Simulation summary

[r2SCAN+rVV10] hydroxylated monoclinic ZrO2(-111), with 4.5 bridging OH per nm², reaction O-H* + Ru(tmm)(CO)3 → O-Ru(CO)3(tmm·H)* (Ru(tmm)(CO)3 = tricarbonyl(trimethylenemethane)ruthenium) at a full inhibitor layer of butanethiol (bound by BuSH + OH* → C4H9S* + H2O; 3.0 per nm²), 1.33 nm² cell (remark: not checked against measurements): ΔE‡ relative to the separated reactants = 0.59 eV, E_TS − E_IS, with the adsorbed state as initial state (IS) = 1.42 eV, shift of the transition-state energy by the inhibitor, inhibited less uninhibited surface, each at its best site = 0.36 eV
[r2SCAN+rVV10//rev-vdW-DF2] cyclo[C(CH₂CH₃)CH₂CH₂CH₂CH₂CH]_ads → cyclo[C(CH₂CH₃)CH₂CH₂CH₂CHCH]_ads + H_ads at the ruthenium (0001) surface (remark: not checked against measurements): ΔE of reaction with adsorbates at infinite separation = -0.72 eV
[r2SCAN+rVV10 with PBEsol's Born charges and ε∞] perovskite SrTiO3 with 3 Ba for Sr in 4 formula units, lowest arrangement found, (111) film at +2% biaxial strain, space group Pm, pseudocubic axes a ≤ b ≤ c, single domain at 0 K and fixed strain (remark: this method missed its lab check; for one orientation of the dopants; the cell is polar, so this may be a frozen ferroelectric's response; omits the quantum motion that keeps real SrTiO3 non-polar): out-of-plane dielectric constant between fields of ±1 MV/cm = 42.0, out-of-plane induced polarization at 1 MV/cm (stiffer sense) = 3.61 μC/cm2, out-of-plane energy storage density at 1 MV/cm (stiffer polarity) = 1.81 J/cm³
[r2SCAN+rVV10//rev-vdW-DF2] AlClI₂(ads) → AlClI(ads) + I(ads) on IrAl(110) with mixed Al/Ir termination (remark: this method puts whole depositions too far uphill): ΔE of reaction with adsorbates at infinite separation = -0.06 eV
[r2SCAN on HSE06 geometries] ordered Hf₀.₅Zr₀.₅O₂ (Pc), nearest-neighbor Hᵢ–F_{O} pair, polar orthorhombic phase, Hf and Zr in alternate (001) planes, charge +1, spin 1/2, on the O site with 1 Hf and 2 Zr at a mean 2.11 Å, about C1 symmetry, nucleus: Hf with 7 O at 2.05 to 2.24 Å, 3.4 Å from the atom with the most spin (remark: hardly checked against measurements for such a metal; this charge is never the stable one; the isotropic part lacks core polarization): ¹⁷⁷Hf isotropic hyperfine parameter a_iso = 22.4 MHz, dipolar ¹⁷⁷Hf hyperfine coupling constant T (A∥ = a_iso + 2T) = -0.82 MHz
[rev-vdW-DF2 with HSE06 band edges] diamond (C), Ag_{C}, using elemental reference phases for the atomic chemical potentials (remark: not converged with the cell's size; not checked against measurements): formation energy (E_F = E_g/2) = 14.50 eV, most stable charge state with the Fermi level at midgap = 0.00 e
[rev-vdW-DF2] N₂ adsorbed on the Hf/N termination of HfN(100) (remark: the program warned about an electronic state): shortest adsorbate-to-substrate N–Hf bond distance = 2.23 Å, d_N–N of the adsorbed species = 1.13 Å
[r2SCAN+rVV10 on r2SCAN geometries] interstitial Al atom in Si-rich hydrogenated amorphous silicon nitride (a-SiN:H) containing 13 at.% H, q = +1, mean over supercells (remark: not checked against measurements; the glass is a bond-switching model): barrier to diffuse 10 Å from its lowest-energy site = 3.41 eV
[PBE0-D3(BJ)//ωB97X-D3(BJ)] dissociative electron ionisation of an isolated Zn(O₂CH)₂ molecule into Zn(O₂CH)⁺, neutral O₂CH and 2 outgoing electrons (remark: not checked against measurements): thermodynamic threshold (T = 0 K) = 12.61 eV
[r2SCAN ΔSCF on r2SCAN+rVV10 geometries] a-SiO₂ functionalized with OH at 4.1 groups/nm², O atom (in a molecule with no bond to the surface; bonded to C and Hf; accepting an H bond from O) of intact adsorbed Hf(MeCp)2Me(OMe), θ = 0.69 nm⁻² (remark: its lab check passed, but had no case like this; one small patch, and a learned potential made the glass; the surface is metastable, as it has a lower form): O 1s XPS peak position on a binding-energy scale zeroed at the adsorbate-free surface's vacuum level and calibrated with one measured line = 537.09 eV, XPS chemical shift of O 1s from the substrate component = -1.11 eV, ΔBE_initial(O 1s) vs. substrate peak = -0.47 eV, final-state relaxation term in BE(O 1s) − BE(substrate O 1s) = -0.64 eV
[HSE06 (relaxed in HSE06) + transition-state theory with r2SCAN prefactors] (H₂)_i in a-In₂O₃, mean over sites beside voids (remark: a learned potential made the glass; not checked against measurements): log10 k, k in s⁻¹, for the lowest-barrier conversion H₂ → one H on metal + one hydroxyl, charge state 0, 100 °C = 7.9, log10 k, k in s⁻¹, for the lowest-barrier conversion H₂ → one H on metal + one hydroxyl, charge state 0, 250 °C = 9.1, log10 k, k in s⁻¹, for the lowest-barrier conversion H₂ → one H on metal + one hydroxyl, charge state 0, 400 °C = 9.7
[optB88-vdW//rev-vdW-DF2] MoF₅ adsorbed on the Mo/N-terminated (001) surface of β-Mo₂N (remark: the same calculation in rev-vdW-DF2 missed its lab check): adsorption energy E_ads (negative = bound) = -5.56 eV, formation energy E_f with respect to solid molybdenum and gaseous HF and H₂ = -6.59 eV